compound, case, theory, remark, result
"C2H4 adsorbed on Si(100)-(2×1), with one H on each dimer atom", "coverage 0.85 per nm², intact", RPBE-D3//r2SCAN+rVV10, "not checked against measurements; at best metastable, as a reacted form is lower in r2SCAN+rVV10", adsorbate binding energy E_b (more negative = stronger binding) -0.17 eV
ZrCp(NMe2)3 adsorbed on amorphous HfO2 with 6.7 OH per nm², "coverage 0.84 per nm², intact", rev-vdW-DF2//r2SCAN+rVV10, "not checked against measurements; one small patch, and a learned potential made the glass; a bond of the surface opens", adsorbate binding energy E_b (more negative = stronger binding) -1.37 eV
GaCl on α-cristobalite SiO2(101) with 4.9 single silanols per nm², "not dissociated, surface concentration 0.61E14 cm-2", rev-vdW-DF2//r2SCAN+rVV10, the same calculation in r2SCAN+rVV10 missed its lab check, adsorbate binding energy E_b (more negative = stronger binding) -0.61 eV
NHNH on Mo(111), -, r2SCAN+rVV10//rev-vdW-DF2, the same calculation in rev-vdW-DF2 missed its lab check, adsorption energy ΔE_ads (exothermic negative) -3.29 eV; ΔE_f [NH3(g)/H2(g) reference] 0.29 eV
GaMe3 adsorbed on amorphous Al2O3 with 7.2 F per nm², "not dissociated, surface concentration 0.90E14 cm-2", RPBE-D3//r2SCAN+rVV10, "not checked against measurements; one small patch, and a learned potential made the glass; the surface is metastable, as it has a lower form; at best metastable, as a reacted form is lower in r2SCAN+rVV10; a bond of the surface opens", adsorbate binding energy E_b (more negative = stronger binding) -0.77 eV
SiCl4 on the bare (110) surface of rutile TiO2, "not dissociated, surface concentration 0.87E14 cm-2", RPA@PBEsol//r2SCAN+rVV10, "not checked against measurements; depends on the slab's thickness; at best metastable, as a reacted form is lower in r2SCAN+rVV10", adsorbate binding energy E_b (more negative = stronger binding) -0.58 eV
"B2H6 on Cl-terminated Si0.5Ge0.5(100)-(2×1), with one Cl per dimer atom", "not dissociated, surface concentration 0.82E14 cm-2", ωB97M-V//r2SCAN+rVV10, not checked against measurements; one random arrangement of the alloy, adsorbate binding energy E_b (more negative = stronger binding) -0.21 eV
"iPrOH adsorbed on bare Ge(100), with buckled dimers (p(2×2))", "not dissociated, surface concentration 0.78E14 cm-2", RPBE-D3//r2SCAN+rVV10, the same calculation in r2SCAN+rVV10 missed its lab check, adsorbate binding energy E_b (more negative = stronger binding) -0.68 eV
benzene adsorbed on bare monoclinic ZrO2(-111), "not dissociated, surface concentration 0.75E14 cm-2", rev-vdW-DF2//r2SCAN+rVV10, -, adsorbate binding energy E_b (more negative = stronger binding) -0.72 eV
TiCl4 adsorbed on the Ru(0001)(2×2)-O surface with O in hcp hollows at 1/4 ML, "not dissociated, surface concentration 0.99E14 cm-2", RPA@PBEsol//r2SCAN+rVV10, "not checked against measurements; partly dissociated, with a bond stretched by over 18%; at best metastable, as a reacted form is lower in r2SCAN+rVV10; a bond of the surface opens", adsorbate binding energy E_b (more negative = stronger binding) -2.55 eV
cyclo[C(CHCH3)CHCHCHCH] adsorbed on Si-terminated NiSi2(111), -, rev-vdW-DF2, this method missed its lab check, adsorption energy ΔE_ads (exothermic negative) -2.21 eV; ΔE_f [CH4(g)/H2(g) reference] 6.07 eV
"SiH2Cl2 on hydroxyl-covered wurtzite ZnO(0001), bridging OH density 5.6 nm⁻²", "not dissociated, surface concentration 0.92E14 cm-2", ωB97M-V//r2SCAN+rVV10, "not checked against measurements; the slab has an unscreened polarization field; at best metastable, as a reacted form is lower in r2SCAN+rVV10; a bond of the surface opens", adsorbate binding energy E_b (more negative = stronger binding) -1.63 eV